First-principles data

Task: estimate the r2SCAN result for DyNiGa (Pnma).
Answer: shear elastic modulus 27.5 GPa, Young's modulus (Y) 75.5 GPa, Poisson's ratio 0.37, theoretical density 9.16 g/cm^3, incompressibility K 99.0 GPa and A<sub>U</sub> 1.7